* Ca$_{3}$O$_{6}$Sc$_{2}$ in I4/mmm: DFT-HSE06 average volume per atom 13.7 Å³/atom
* Al$_{3}$Hf$_{3}$PdRh$_{2}$ in P$\bar{6}$2m: SevenNet-0 (machine-learned potential) (remark: doubtful: it relaxed to a cell whose proportions differ from the given one's by over 8%) average volume per atom 17.1 Å³/atom
* KO$_{2}$Ta in P6$_{3}$/mmc: DFT-PBEsol average volume per atom 12.4 Å³/atom
* Bi$_{2}$O$_{2}$Te in I4/mmm: PET-OMat-S (machine-learned potential) average volume per atom 20.8 Å³/atom
* Co$_{4}$Fe$_{3}$Pt$_{3}$ in P3m1: DFT-PBEsol average volume per atom 12.5 Å³/atom
* BiNb$_{2}$Ni in P2$_{1}$/m, -0.5% biaxial strain parallel to (010): DFT-PBEsol average volume per atom 17.8 Å³/atom
* Ag$_{3}$Fr$_{4}$NaS$_{4}$ in C2/m, P = 2 GPa: PET-MAD-S 1.6 (machine-learned potential) average volume per atom 32.1 Å³/atom
* BiZnSbO in P4/nmm: DFT-r2SCAN average volume per atom 20.5 Å³/atom